Computed values

| Crystal | Symmetry | Case | Method | Result |
|---|---|---|---|---|
| BaCd2 | Imma | Sr substituting for Ba, 1 in 8 | vdW-DF3-opt1 | electronic density of states near the Fermi level (within about 0.4 eV) 0.782 states/eV per atom |
| Cr4AgZnTe5Se3 | Cm | - | HSE06 hybrid DFT | electronic density of states near the Fermi level (within about 0.4 eV) 0.223 states/eV per atom; spin polarisation in the vicinity of the Fermi level 18.74 %; maximum atom-resolved spin moment 3.282 μ_B |